Calculated properties

HZO (Pc), Hᵢ–Oᵢ complex, orthorhombic (polar), (001) planes occupied alternately by Hf and Zr, defect charge -1, O site with CN = 3, C1 local symmetry | PBEsol at r2SCAN's lattice (remark: further local modes may be missing) | H···A distance (A = nearest acceptor faced by the defect H, here O) 1.542 Å | O–H bond length at the defect 1.012 Å
Be + Ta system (two neutral atoms in free space), lowest electronic state found, head-on collision, vs. center-of-mass energy | scalar-relativistic PBE0 (remark: not checked against measurements; lacks spin-orbit coupling, which matters here) | classical turning point at 1 eV 1.763 Å | classical turning point at 3 eV 1.575 Å | classical turning point at 10 eV 1.295 Å | classical turning point at 30 eV 1.039 Å | classical turning point at 100 eV 0.791 Å
amorphous In-Ga-Zn-O (In:Ga:Zn = 1:3:2), O atom (of a hydroxyl; neighbours Ga at 2.05 Å (which has 5 O), In at 2.28 Å (5 O), In at 2.34 Å (6 O); H at 0.991 Å; 0.99 Å from the defect) at interstitial H (charge +1; as a hydroxyl; nearest metals Ga at 2.4 Å, Zn at 2.6 Å, In at 2.6 Å, Ga at 2.7 Å and Zn at 2.9 Å) | r2SCAN with half a core hole (remark: such values missed their lab check; a learned potential made the glass) | chemical shift of the O K absorption edge onset vs. the same atom with the defect absent 1.62 eV | O K-edge XAS centroid shift vs. the same atom in the defect-free structure 1.10 eV
α-arsenic telluride, point defect Sn_Te, 4i lattice site bonded to 3 As, mean bond length 2.80 Å, formation energies referenced to the elements in their standard phases | hybrid DFT (HSE06) (remark: not checked against measurements) | formation energy ΔE_f with the Fermi level at the center of the bandgap 1.05 eV | favored charge state for the Fermi level at the gap center 0.00 e | E_form at the VBM (q = 0) 1.05 eV | E_form at the VBM (q = -1) 1.50 eV | E_form at the VBM (q = -2) 2.01 eV